Simulation summary

Calculations on BeSe (space group P4/nmm) with r2SCAN+rVV10 yield a 4p-projected electron count per Se site in the occupied bands of 4.3 and an occupied Se 4p band center relative to the valence band maximum of -2.58 eV.
Calculations on NbPOCl₈ (space group Pnma) with r2SCAN+rVV10 yield a 4d-projected electron count per Nb site in the occupied bands of 2.9, an occupied Nb 4d band center relative to the valence band maximum of -2.87 eV, a 3p-projected electron count per P site in the occupied bands of 1.4, an occupied P 3p band center relative to the valence band maximum of -6.04 eV, a 2p-projected electron count per O site in the occupied bands of 4.9 and an occupied O 2p band center relative to the valence band maximum of -3.83 eV.
Calculations on Mn₂Cu₂Al₃ (space group Cmmm) with DFT-r2SCAN yield a 3d-projected electron count per Mn site in the occupied bands of 5.8, an occupied Mn 3d band centre relative to E_F of -2.43 eV, a 3d-projected electron count per Cu site in the occupied bands of 9.7, an occupied Cu 3d band centre relative to E_F of -3.76 eV, a 3p-projected electron count per Al site in the occupied bands of 2.6 and an occupied Al 3p band centre relative to E_F of -3.84 eV.
Calculations on Y₅Rh₂Pd (space group I4/mcm) with DFT-r2SCAN yield a 4d-projected electron count per Y site in the occupied bands of 1.9, an occupied Y 4d band centre relative to E_F of -2.02 eV, a 4d-projected electron count per Rh site in the occupied bands of 8.4, an occupied Rh 4d band centre relative to E_F of -2.68 eV, a 4d-projected electron count per Pd site in the occupied bands of 9.3 and an occupied Pd 4d band centre relative to E_F of -3.13 eV.
With r2SCAN+rVV10, we obtain for YGaTe3 (space group Ama2) a 5p-projected electron count per Te site in the occupied bands of 4.4 and an occupied Te 5p band center relative to the valence band maximum of -2.11 eV.
Calculations on Hf₆FeSb₂ (space group P6̄2m) with DFT-r2SCAN yield a 5d-projected electron count per Hf site in the occupied bands of 3.1, an occupied Hf 5d band centre relative to E_F of -1.96 eV, a 3d-projected electron count per Fe site in the occupied bands of 6.8, an occupied Fe 3d band centre relative to E_F of -2.18 eV, a 5s-projected electron count per Sb site in the occupied bands of 1.4 and an occupied Sb 5s band centre relative to E_F of -10.59 eV.
Calculations on HfNiAl4 (space group Cmcm) with DFT-r2SCAN yield a 5d-projected electron count per Hf site in the occupied bands of 3.2, an occupied Hf 5d band centre relative to E_F of -2.70 eV, a 3d-projected electron count per Ni site in the occupied bands of 8.9, an occupied Ni 3d band centre relative to E_F of -3.00 eV, a 3p-projected electron count per Al site in the occupied bands of 2.2 and an occupied Al 3p band centre relative to E_F of -4.23 eV.
Calculations on NbMn2Pt9 (space group P4/mmm) with DFT-r2SCAN yield a 4d-projected electron count per Nb site in the occupied bands of 4.1, an occupied Nb 4d band centre relative to E_F of -3.90 eV, a 3d-projected electron count per Mn site in the occupied bands of 5.5, an occupied Mn 3d band centre relative to E_F of -2.88 eV, a 5d-projected electron count per Pt site in the occupied bands of 9.0 and an occupied Pt 5d band centre relative to E_F of -3.59 eV.
Calculations on ScTiIn (space group Cmcm) with DFT-r2SCAN yield a 5p-projected electron count per In site in the occupied bands of 2.7 and an occupied In 5p band centre relative to E_F of -2.14 eV.
Calculations on BaZnOTe (space group P6₃mc) with r2SCAN+rVV10 yield a 5s-projected electron count per Te site in the occupied bands of 1.9, an occupied Te 5s band center relative to the valence band maximum of -10.62 eV, a 5p-projected electron count per Te site in the occupied bands of 5.1 and an occupied Te 5p band center relative to the valence band maximum of -1.96 eV.
Calculations on Hf₂ZrPd₄Sb₄ (space group Pm) with DFT-r2SCAN yield a 5d-projected electron count per Hf site in the occupied bands of 3.0, an occupied Hf 5d band centre relative to E_F of -2.80 eV, a 4d-projected electron count per Zr site in the occupied bands of 3.1, an occupied Zr 4d band centre relative to E_F of -2.57 eV, a 4d-projected electron count per Pd site in the occupied bands of 9.3 and an occupied Pd 4d band centre relative to E_F of -3.72 eV.
Calculations on LaCuGaAl (space group R3m) with DFT-r2SCAN yield a 5d-projected electron count per La site in the occupied bands of 2.1, an occupied La 5d band centre relative to E_F of -1.62 eV, a 4f-projected electron count per La site in the occupied bands of 0.1, an occupied La 4f band centre relative to E_F of -1.24 eV, a 3d-projected electron count per Cu site in the occupied bands of 9.7 and an occupied Cu 3d band centre relative to E_F of -3.44 eV.
With DFT-r2SCAN, we obtain for Ho₃GaO₆ (space group Cmc2₁) a 5d-projected electron count per Ho site in the occupied bands of 1.2, an occupied Ho 5d band center relative to the valence band maximum of -2.37 eV, a 4s-projected electron count per Ga site in the occupied bands of 0.5, an occupied Ga 4s band center relative to the valence band maximum of -5.19 eV, a 4p-projected electron count per Ga site in the occupied bands of 0.8 and an occupied Ga 4p band center relative to the valence band maximum of -3.10 eV.
With r2SCAN+U, we obtain for 3R-CuFeO₂ a 3d-projected electron count per Cu site in the occupied bands of 9.6, an occupied Cu 3d band center relative to the valence band maximum of -1.54 eV, a 3d-projected electron count per Fe site in the occupied bands of 5.7, an occupied Fe 3d band center relative to the valence band maximum of -6.89 eV, a 2p-projected electron count per O site in the occupied bands of 5.2 and an occupied O 2p band center relative to the valence band maximum of -4.55 eV.
With DFT-r2SCAN, we obtain for TlLa₃O₆ (space group Cmc2₁) a 6s-projected electron count per Tl site in the occupied bands of 0.8, an occupied Tl 6s band center relative to the valence band maximum of -5.07 eV, a 6p-projected electron count per Tl site in the occupied bands of 0.8, an occupied Tl 6p band center relative to the valence band maximum of -2.16 eV, a 5d-projected electron count per La site in the occupied bands of 1.1 and an occupied La 5d band center relative to the valence band maximum of -1.74 eV.
With DFT-r2SCAN, we obtain for K₂PdF₆ (space group P3̄m1) a 3p-projected electron count per K site in the occupied bands of 6.0, an occupied K 3p band center relative to the valence band maximum of -10.17 eV, a 4d-projected electron count per Pd site in the occupied bands of 7.6, an occupied Pd 4d band center relative to the valence band maximum of -3.29 eV, a 2p-projected electron count per F site in the occupied bands of 5.6 and an occupied F 2p band center relative to the valence band maximum of -2.45 eV.
Calculations on CrMn₂Si₆ (space group C222) with DFT-r2SCAN yield a 3d-projected electron count per Cr site in the occupied bands of 5.6, an occupied Cr 3d band center relative to the valence band maximum of -2.59 eV, a 3d-projected electron count per Mn site in the occupied bands of 6.1, an occupied Mn 3d band center relative to the valence band maximum of -2.66 eV, a 3p-projected electron count per Si site in the occupied bands of 2.8 and an occupied Si 3p band center relative to the valence band maximum of -5.91 eV.
With DFT-r2SCAN, we obtain for Hf2Ga3 (space group P4/m) a 5d-projected electron count per Hf site in the occupied bands of 3.2, an occupied Hf 5d band centre relative to E_F of -2.24 eV, a 4s-projected electron count per Ga site in the occupied bands of 1.0, an occupied Ga 4s band centre relative to E_F of -6.66 eV, a 4p-projected electron count per Ga site in the occupied bands of 2.1 and an occupied Ga 4p band centre relative to E_F of -3.35 eV.
Calculations on La₃ScMg (space group C2/m) with DFT-r2SCAN yield a 5d-projected electron count per La site in the occupied bands of 2.6, an occupied La 5d band centre relative to E_F of -1.00 eV, a 4f-projected electron count per La site in the occupied bands of 0.1, an occupied La 4f band centre relative to E_F of -0.60 eV, a 3d-projected electron count per Sc site in the occupied bands of 1.7 and an occupied Sc 3d band centre relative to E_F of -0.73 eV.
With DFT-r2SCAN, we obtain for Sr₂Rh₄PtSn₃ (space group P4̄m2) a 5p-projected electron count per Sn site in the occupied bands of 2.8 and an occupied Sn 5p band centre relative to E_F of -3.07 eV.
Calculations on Na₅Fe₃F₁₄ (space group P2₁/c) with r2SCAN+U yield a 3d-projected electron count per Fe site in the occupied bands of 5.5, an occupied Fe 3d band center relative to the valence band maximum of -5.27 eV, a 2p-projected electron count per F site in the occupied bands of 5.7 and an occupied F 2p band center relative to the valence band maximum of -2.32 eV.
Calculations on MoAl₁₂ (space group Im3̄) with DFT-r2SCAN yield a 4d-projected electron count per Mo site in the occupied bands of 5.9, an occupied Mo 4d band centre relative to E_F of -2.20 eV, a 3p-projected electron count per Al site in the occupied bands of 2.1 and an occupied Al 3p band centre relative to E_F of -3.86 eV.
With DFT-r2SCAN, we obtain for Mg2AgGa7 (space group P-4m2) a 4d-projected electron count per Ag site in the occupied bands of 9.7, an occupied Ag 4d band centre relative to E_F of -5.70 eV, a 4s-projected electron count per Ga site in the occupied bands of 1.1, an occupied Ga 4s band centre relative to E_F of -6.81 eV, a 4p-projected electron count per Ga site in the occupied bands of 2.4 and an occupied Ga 4p band centre relative to E_F of -3.81 eV.
Calculations on K₂LaPuSe₄ (space group P2/m) with r2SCAN+rVV10 yield a 5f-projected electron count per Pu site in the occupied bands of 5.3, an occupied Pu 5f band center relative to the valence band maximum of -0.66 eV, a 4p-projected electron count per Se site in the occupied bands of 4.8 and an occupied Se 4p band center relative to the valence band maximum of -2.24 eV.
With r2SCAN+rVV10, we obtain for PaICl (space group C2/m) a 6d-projected electron count per Pa site in the occupied bands of 2.8, an occupied Pa 6d band center relative to the valence band maximum of -3.00 eV, a 5f-projected electron count per Pa site in the occupied bands of 1.7, an occupied Pa 5f band center relative to the valence band maximum of -0.97 eV, a 5p-projected electron count per I site in the occupied bands of 4.9 and an occupied I 5p band center relative to the valence band maximum of -3.82 eV.
Calculations on Sr₄AsPCl₂ (space group P2/m) with r2SCAN+rVV10 yield a 3p-projected electron count per Cl site in the occupied bands of 5.8 and an occupied Cl 3p band center relative to the valence band maximum of -5.08 eV.
Calculations on RbKBr2 (space group R-3m) with r2SCAN+rVV10 yield a 4p-projected electron count per Rb site in the occupied bands of 6.0, an occupied Rb 4p band center relative to the valence band maximum of -8.73 eV, a 3p-projected electron count per K site in the occupied bands of 6.0, an occupied K 3p band center relative to the valence band maximum of -11.41 eV, a 4p-projected electron count per Br site in the occupied bands of 5.8 and an occupied Br 4p band center relative to the valence band maximum of -0.44 eV.
With DFT-r2SCAN, we obtain for La₂YbNiPt₂Pb₃ (space group Amm2) a 4f-projected electron count per Yb site in the occupied bands of 13.7, an occupied Yb 4f band centre relative to E_F of -0.37 eV, a 3d-projected electron count per Ni site in the occupied bands of 8.9, an occupied Ni 3d band centre relative to E_F of -1.65 eV, a 5d-projected electron count per Pt site in the occupied bands of 9.0 and an occupied Pt 5d band centre relative to E_F of -3.22 eV.
With DFT-r2SCAN, we obtain for Mg5Ni3 (space group C2/c) a 3d-projected electron count per Ni site in the occupied bands of 9.2 and an occupied Ni 3d band centre relative to E_F of -1.40 eV.
With r2SCAN+rVV10, we obtain for Cs₅NpS₆ (space group C2/m) a 5p-projected electron count per Cs site in the occupied bands of 5.9, an occupied Cs 5p band center relative to the valence band maximum of -7.96 eV, a 6d-projected electron count per Np site in the occupied bands of 3.0, a 5f-projected electron count per Np site in the occupied bands of 3.9, an occupied Np 5f band center relative to the valence band maximum of -1.11 eV and a 3p-projected electron count per S site in the occupied bands of 4.7.
With DFT-r2SCAN, we obtain for Ca₂ZrO₄ (space group Pbam) a 4d-projected electron count per Zr site in the occupied bands of 1.8, an occupied Zr 4d band center relative to the valence band maximum of -2.62 eV, a 2p-projected electron count per O site in the occupied bands of 5.2 and an occupied O 2p band center relative to the valence band maximum of -1.56 eV.
With r2SCAN+rVV10, we obtain for Cs₃Ag₂CdCl₉ (space group P3̄m1) a 5p-projected electron count per Cs site in the occupied bands of 6.0, an occupied Cs 5p band centre relative to E_F of -6.62 eV, a 4d-projected electron count per Ag site in the occupied bands of 9.5, an occupied Ag 4d band centre relative to E_F of -3.44 eV, a 4d-projected electron count per Cd site in the occupied bands of 10 and an occupied Cd 4d band centre relative to E_F of -7.61 eV.